DFT results

With DFT (LDA), we obtain for Mg substituting for V in V2Cl3Br3 (P-62m) (1 in 6) (remark: doubtful: it includes the strain energy of another functional's geometry) a substitution energy of -1.09 eV.
With DFT-HSE06, we obtain for N incorporated on the S sublattice (N_{S}) (site 2 of 2) in Zn3S2Se (P-4m2, no. 115) (1 of 16 replaced) (remark: doubtful: it includes the strain energy of another functional's geometry) a substitution energy of 4.23 eV.
With vdW-DF-cx, we obtain for V substituting for Si in CdI2-type SiS2 (P-3m1) (1 in 9) (remark: doubtful: it includes the strain energy of another functional's geometry) a substitution energy of -0.25 eV.
With MACE-MPA-0 (machine-learned potential), we obtain for Ge incorporated on the Cu sublattice (Ge_{Cu}) in Cu3Au-type Cu3Pd (1 of 24 replaced) a substitution energy of -0.49 eV.
Calculations on Bi substituting for Mn in LaMn2SiN (Cmcm) (1 in 12) with DFT-HSE06 (remark: not the ground state; doubtful: it includes the strain energy of another functional's geometry) yield a substitution energy of 2.88 eV.
Calculations on P substituting for Cd in cinnabar CdTe (P3121) (1 in 12) with DFT-PBEsol (remark: doubtful) yield a substitution energy of 2.03 eV.
With r2SCAN-L, we obtain for Na incorporated on the Ca sublattice (Na_{Ca}) in ordered Sr0.5Ca0.5Si2 (P-3m1, no. 164) (1 of 4 replaced) a substitution energy of 1.17 eV.
Calculations on Ge incorporated on the P sublattice (Ge_{P}) in ordered ZnSiP0.5As1.5 (C2, no. 5) (1 of 4 replaced) with r2SCAN+SOC yield a substitution energy of 1.65 eV.
Calculations on Ni substituting for Pt in CaLaPt4 (F-43m) (1 in 16) with DFT-r2SCAN yield a substitution energy of 1.03 eV.
Calculations on Ca incorporated on the Ag sublattice (Ca_{Ag}) in Cu2AgPS4 (Pmn2_1, no. 31) (1 of 4 replaced) with DFT-r2SCAN yield a substitution energy of -2.35 eV.
Calculations on Hf substituting for Ga (site 2 of 2) in γ-GaSe (R3m) (1 in 14) with PET-OMat-S+D3(BJ) (machine-learned potential) yield a substitution energy of 0.45 eV.
With r2SCAN+D3(BJ), we obtain for Cd incorporated on the In sublattice (Cd_{In}) in Ga5InS6 (P3m1, no. 156) (1 of 4 replaced) a substitution energy of 1.43 eV.
Calculations on Sb incorporated on the Te sublattice (Sb_{Te}) in ordered PbS0.5Se0.25Te0.25 (Pmm2, no. 25) (1 of 4 replaced) with PET-OMat-S (machine-learned potential) yield a substitution energy of 1.28 eV.
With DFT-r2SCAN, we obtain for a Mo substitutional (Mo_{V}) in bcc V (1 of 32 replaced) a substitution energy of -0.35 eV.
Calculations on Cd incorporated on the Cr sublattice (Cd_{Cr}) in CrNa3H6 (R-3, no. 148) (1 of 7 replaced) with MACE-MPA-0 (machine-learned potential) yield a substitution energy of 1.95 eV.
With DFT-HSE06, we obtain for Ba substituting for Sr in SrCaBi6 (P4/mmm) (1 in 4) a substitution energy of -0.23 eV.